Simulation summary

Q: What does r2SCAN+rVV10 give for amorphous Sb50Ga13Ge7S30 (remark: a learned potential made the glass; the alloy has partly unmixed; this method failed its lab check; its conductivities tend to be low)?
A: The 100 K thermal conductivity by the Allen-Feldman (AF) method is 0.155 W/(m·K), the 150 K thermal conductivity by the Allen-Feldman (AF) method is 0.166 W/(m·K), the 200 K thermal conductivity by the Allen-Feldman (AF) method is 0.171 W/(m·K), the 250 K thermal conductivity by the Allen-Feldman (AF) method is 0.173 W/(m·K), the 400 K thermal conductivity by the Allen-Feldman (AF) method is 0.177 W/(m·K) and the 500 K thermal conductivity by the Allen-Feldman (AF) method is 0.177 W/(m·K).

Task: estimate the r2SCAN+rVV10 result for a-Sb31Ge23P7Se39 (remark: a learned potential made the glass; this method failed its lab check; its conductivities tend to be low).
Answer: 600 K thermal conductivity by the Allen-Feldman (AF) method 0.177 W/(m·K)

Q: What does r2SCAN+rVV10 give for a-Ga18As6Te76 (remark: a learned potential made the glass; this method failed its lab check; its conductivities tend to be low)?
A: The 100 K thermal conductivity by the Allen-Feldman (AF) method is 0.122 W/(m·K), the 150 K thermal conductivity by the Allen-Feldman (AF) method is 0.126 W/(m·K), the 200 K thermal conductivity by the Allen-Feldman (AF) method is 0.128 W/(m·K), the 250 K thermal conductivity by the Allen-Feldman (AF) method is 0.128 W/(m·K), the 400 K thermal conductivity by the Allen-Feldman (AF) method is 0.129 W/(m·K) and the 500 K thermal conductivity by the Allen-Feldman (AF) method is 0.129 W/(m·K).

Task: estimate the r2SCAN+rVV10 result for amorphous Hf72Si28 oxynitride with 50% N (remark: a learned potential made the glass; this method failed its lab check; its conductivities tend to be low).
Answer: 600 K thermal conductivity by the Allen-Feldman (AF) method 0.860 W/(m·K)

Task: estimate the r2SCAN+rVV10 result for amorphous 56.2In2O3-34.4SiO2-9.4GeO2 (mol%) (remark: a learned potential made the glass; this method failed its lab check; its conductivities tend to be low).
Answer: 100 K thermal conductivity by the Allen-Feldman (AF) method 0.393 W/(m·K), 150 K thermal conductivity by the Allen-Feldman (AF) method 0.507 W/(m·K), 200 K thermal conductivity by the Allen-Feldman (AF) method 0.581 W/(m·K), 250 K thermal conductivity by the Allen-Feldman (AF) method 0.631 W/(m·K), 400 K thermal conductivity by the Allen-Feldman (AF) method 0.710 W/(m·K) and 500 K thermal conductivity by the Allen-Feldman (AF) method 0.734 W/(m·K)

Task: estimate the r2SCAN+rVV10 result for amorphous 42.9Al2O3-57.1TiO2 (mol%) (remark: a learned potential made the glass; this method failed its lab check; its conductivities tend to be low).
Answer: 100 K thermal conductivity by the Allen-Feldman (AF) method 0.544 W/(m·K), 150 K thermal conductivity by the Allen-Feldman (AF) method 0.849 W/(m·K), 200 K thermal conductivity by the Allen-Feldman (AF) method 1.08 W/(m·K), 250 K thermal conductivity by the Allen-Feldman (AF) method 1.25 W/(m·K), 400 K thermal conductivity by the Allen-Feldman (AF) method 1.53 W/(m·K) and 500 K thermal conductivity by the Allen-Feldman (AF) method 1.63 W/(m·K)

Q: What does r2SCAN+rVV10 give for amorphous 63SiO2-37ZnO (mol%) (remark: a learned potential made the glass; this method failed its lab check; its conductivities tend to be low)?
A: The 100 K thermal conductivity by the Allen-Feldman (AF) method is 0.410 W/(m·K), the 150 K thermal conductivity by the Allen-Feldman (AF) method is 0.540 W/(m·K), the 200 K thermal conductivity by the Allen-Feldman (AF) method is 0.628 W/(m·K), the 250 K thermal conductivity by the Allen-Feldman (AF) method is 0.691 W/(m·K), the 400 K thermal conductivity by the Allen-Feldman (AF) method is 0.802 W/(m·K) and the 500 K thermal conductivity by the Allen-Feldman (AF) method is 0.843 W/(m·K).

Q: What does r2SCAN+rVV10 give for amorphous Si50Li25Sr25 oxide (remark: a learned potential made the glass; this method failed its lab check; its conductivities tend to be low)?
A: The 600 K thermal conductivity by the Allen-Feldman (AF) method is 0.822 W/(m·K).